Formula & Case & Functional & Remark & net charge on the Ne atom by Bader partitioning [e] & max. glass-atom displacement [Å] & Strain energy of the glass network [eV] \\
\hline
non-crystalline Zr2Al2O7 & one Ne atom, at one cell's bottleneck, in a ring of 4 Al, 1 Zr and 5 O atoms, centred 0.91 Å from the nearest atom of the undisturbed glass, closest contact Ne to O 2.24 Å, at the transition state & r2SCAN+rVV10 & a learned potential made the glass; bonds of the glass change & -0.06 & 1.46 & 2.04 \\
non-crystalline Al2SiO5 & one Ne atom, energetically preferred site in one glass model, centered 2.59 Å from the nearest atom of the unperturbed network, closest approach Ne–O at 2.64 Å, guest at rest & r2SCAN+rVV10 & a learned potential made the glass & -0.03 & 0.05 & 0.01 \\